Simulation summary

When the W(Pd) defect in C11b PdTi2 (1 out of 9) is calculated with GAM, the density of states within about 0.4 eV of the Fermi level is 0.911 states/eV per atom. We ran HSE06 on the neutral Sc(Mg) defect (next to 2 La, 10 Mg and 2 Sc) in ScLaMg6 in P4/mmm (32-atom cell, μi = μi(pure element)) (remark: doubtful: it includes the strain energy of another functional's geometry) and found that its defect formation energy is 0.6 eV. When NiRb4O4 in C2/m is calculated with HISS, the net moment is 0.2 μB/atom. We ran mBEEF on the neutral V(Mo) defect in GaMo2B in P63/mmc (32-atom cell, μi = μi(pure element)) (remark: doubtful: it includes the strain energy of another functional's geometry) and found that its defect formation energy is 2.6 eV. We ran MS-B86bl on InAgBaP2 in C2/m (remark: doubtful: it includes the strain energy of another functional's geometry) and found that its energy of formation is -0.5 eV/atom. When Mn substituting for Tl (9-fold site) in Tl3FeCl5 in Fmmm (1 in 12) is calculated with BLYP+U, the net spin moment of the cell is 20 μB and the largest spin moment on one atom is 4.496 μB. We ran PET-MAD-S 1.6 (machine-learned potential) on ordered Ta1.5Nb1.5S4 in Pm and found that its volume is 19 Å³/atom. We ran PET-OMat-S+D3(BJ) (machine-learned potential) on the P(Se) defect (site 3 of 5) in Sn4TiS5Se5 in P3m1 (1 out of 15) and found that its substitution energy is 1.7 eV. We ran HSE06 on the Ge(Mg) defect in Al2MgO4 in I41/amd (1 out of 4) and found that its calculated widest gap near the Fermi level is 3.374 eV and its calculated gap between filled and empty levels is 3.374 eV. When a neutral Se vacancy (site 1 of 2) in a sheet of HBiSe2O6 (30-atom cell) is calculated with HISS, the calculated widest gap near the Fermi level is 4.104 eV, the calculated gap between filled and empty levels is 4.104 eV, the net spin moment of the cell is 2 μB and the largest spin moment on one atom is 0.650 μB. We ran AM05 on the SnInSc4C2(11-20) surface in P-6m2 (6.6 Å thin film) and found that its work function is 2.4 eV. When Cd substituting for Ga (next to 8 Ta) in Ta6Ga5 in P63/mmc (1 in 20) is calculated with HSE06, the density of states within about 0.4 eV of the Fermi level is 0.336 states/eV per atom. When the Al2In3P3As2(100) surface in Imm2 (6.1 Å thin film) is calculated with r2SCAN, the surface energy is 0.8 J/m2. When Al substituting for Mg in MgNbGa2 in P4/mmm (1 in 8) is calculated with PBEsol, the density of states within about 0.4 eV of the Fermi level is 0.562 states/eV per atom. We ran r2SCAN on the Mg(Ag) defect in Sn2Ag2Au3 in C2/m (1 out of 8) and found that its density of states within about 0.4 eV of the Fermi level is 0.308 states/eV per atom. We ran r2SCAN on Co8Nb2TaTi in P-4m2 and found that its lattice constant a is 4.771 Å and its lattice constant c is 6.748 Å.